Simulation summary

At the hybrid DFT (HSE06) level, Al5P2As3 (space group I-4m2) (-2% uniaxial strain along [100]) shows a theoretical band gap of 1.91 eV. At the PBE+D3(BJ) level, VSSe (space group P$\bar{6}$m2) (spins ferromagnetic) shows a volume per atom of 17.8 Å³/atom.